Simulation summary

| compound | symmetry | system | theory | remark | result |
|---|---|---|---|---|---|
| MnRh₂Al₃ | P4/mmm | - | LDA (VWN) | - | magnetization M 0.3 μB/atom |
| Na₂MgGeSe₄ | I-4 | at 1 GPa | PET-OMAD-S (machine-learned potential) | doubtful: it relaxed to a cell whose proportions differ from the given one's by over 8% | volume 26 A^3/atom |